{"compound": "antifluorite magnesium stannide (1 1 0)", "system": "9.5 Å film", "method": "r2SCAN", "remark": "doubtful: it includes the strain energy of another functional's geometry", "surface energy [J m-2]": 0.7}
{"compound": "NbAs2 (niobium diarsenide)", "space_group": "No. 12", "system": "(1 0 0) face, 4.1 Å film", "method": "AM05", "remark": "doubtful: it includes the strain energy of another functional's geometry", "surface energy [J m-2]": 1.2}
{"compound": "Li2TaNbO6", "space_group": "Amm2", "system": "(010) surface, 13.1 Å film", "method": "MACE-MPA-0 (machine-learned potential)", "surface energy [J m-2]": 0.3}
{"compound": "CrB-type vanadium monoboride (0 0 1)", "space_group": "No. 63", "system": "8.9 Å film", "method": "LDA", "remark": "doubtful: it includes the strain energy of another functional's geometry", "surface energy [J m-2]": 4.4}
{"compound": "YAlO3 (yttrium orthoaluminate)", "space_group": "No. 167", "system": "(11-20) face, 8.0 Å film", "method": "r2SCAN", "surface energy [J m-2]": 1.5}
{"compound": "rock-salt ScN", "space_group": "Fm-3m", "system": "(001) surface, 13.5 Å film", "method": "rev-vdW-DF2", "remark": "doubtful: it includes the strain energy of another functional's geometry", "surface energy [J m-2]": 1.5}
{"compound": "ordered In0.5Al0.5P0.5As0.5 (11-20)", "space_group": "No. 160", "system": "8.2 Å film", "method": "PBE", "surface energy [J m-2]": 0.5}
{"compound": "MnP-type PtGe", "space_group": "Pnma", "system": "(001) surface, 9.1 Å film", "method": "SevenNet-l3i5 (machine-learned potential)", "surface energy [J m-2]": 0.9}
{"compound": "PbCdTe2 (11-20)", "space_group": "No. 166", "system": "6.6 Å film", "method": "PBEsol", "surface energy [J m-2]": 0.4}
{"compound": "TaNbSe8", "space_group": "P422", "system": "(110) surface, 12.5 Å film", "method": "LDA", "remark": "doubtful: it includes the strain energy of another functional's geometry", "surface energy [J m-2]": 0.4}
{"compound": "bronze-phase titanium dioxide (1 0 0)", "system": "5.9 Å film", "method": "PBE", "surface energy [J m-2]": 0.4, "measured": "TiO2 (rutile, P42/mnm): mean surface energy = 2.2 J/m² (surface enthalpy)"}
{"compound": "ordered In0.5Ga0.5Sb (11-20)", "space_group": "No. 156", "system": "6.7 Å film", "method": "PBE", "remark": "doubtful: it includes the strain energy of another functional's geometry", "surface energy [J m-2]": 0.3}